Calculated properties

Calculations on Ni2ZnGa (Fm-3m, no. 225) with DFT (r2SCAN) yield a minimum site-exchange energy of two unlike atoms of 0.11 eV.
With r2SCAN+rVV10, we obtain for La3HfSb5 (P6_3/mcm, no. 193) a minimum site-exchange energy of two unlike atoms of 3.06 eV.
Calculations on Tl2HgSnTe4 (I-42m, no. 121) with r2SCAN+rVV10 yield a minimum site-exchange energy of two unlike atoms of 0.34 eV.
Calculations on CuInSnS4 (P4122) (elements: metals) with DFT (r2SCAN) yield a minimum site-exchange energy of two unlike atoms of 0.13 eV.
Calculations on MnCoAl2 (I4/mmm, no. 139) with DFT (r2SCAN) yield a minimum site-exchange energy of two unlike atoms of 0.01 eV.
Calculations on FeNiSi (Pnma) with DFT (r2SCAN) yield a minimum site-exchange energy of two unlike atoms of 0.48 eV.
With DFT (r2SCAN), we obtain for AgAuSe (C2/m, no. 12) a minimum site-exchange energy of two unlike atoms of 0.43 eV.
With DFT (r2SCAN), we obtain for SmMnSi2 (Cmcm, no. 63) a minimum site-exchange energy of two unlike atoms of 1.60 eV.